Simulation summary

crystal & symmetry & system & method & remark & result \\
\hline
SrO & - & (10-11) film, about 15 Å thick & HSE12 & - & ionization potential (IP) 5.54 eV \\
YCoSi (100) & P4/nmm & slab thickness = 5.9 Å & r2SCAN+rVV10 & - & DOS within ~0.2 eV of E_F 0.854 states/eV per atom \\
ordered TaWS0.5Se3.5 & P3m1 & Bi-for-Se substitution (site 3 of 7), substituted fraction x = 1/21 & r2SCAN+D3(BJ) & - & substitution energy E_sub 2.57 eV \\
Co2AlGe & Fm-3m & neutral antisite Al on the Co sublattice, supercell size: 32 atoms & BEEF-vdW & doubtful & total magnetic moment per cell 9.139 Bohr magnetons \\